monoclinic zirconia, C_O–Ta_Zr pair | HSE (remark: the host may rearrange around C_O–Ta_Zr(+7); C_O–Ta_Zr(+7) may not be converged; C_O(+6) may not be converged) | binding energy (positive if they attract) (C_O(+6) + Ta_Zr(+1) → C_O–Ta_Zr(+7)) -1.03 eV